Calculated properties

2H-MoSe2, Si(Se) center / r2SCAN+rVV10 / number of unpaired electrons in the 0 charge state: 0.0 / number of unpaired electrons in the -1 charge state: 1 / on-site magnetic moment of Si in the -1 charge state, integrated over the PAW sphere: 0.21 μ_B
iron-doped ZrO2, antipolar orthorhombic phase (Pbca), 12.5% of cation sites doped, 3.12% of oxygen sites vacant as compensation, zero external stress, random alloy modelled by one Zr28Fe4O62 SQS / r²SCAN (remark: not checked against measurements) / min(a_pc, b_pc, c_pc): 5.033 angstrom / length of the middle pseudocubic axis: 5.085 angstrom / longest pseudocubic lattice parameter: 5.233 angstrom
amorphous Al2O3 film surface with an areal OH density of 7.2/nm², reaction SiH3Me → SiH2Me* + H* (SiH3Me = methylsilane), slab cell with a surface area of 1.11 nm² / rev-vdW-DF2//r2SCAN+rVV10 (remark: r2SCAN+rVV10 missed its lab check on barriers; one patch of a glass that a learned potential made; the slab has a lower form) / energy of the transition state with respect to the separated reactants: 0.54 eV
isolated neutral Be–Rb diatomic system, lowest-energy spin-unrestricted solution found / scalar-relativistic r2SCAN / twice the total spin projection (2S_z) at 1.4 Å: 3 / twice the total spin projection (2S_z) at 1.5 Å: 3 / twice the total spin projection (2S_z) at 1.6 Å: 3 / twice the total spin projection (2S_z) at 1.8 Å: 3 / twice the total spin projection (2S_z) at 2 Å: 1 / twice the total spin projection (2S_z) at 2.2 Å: 1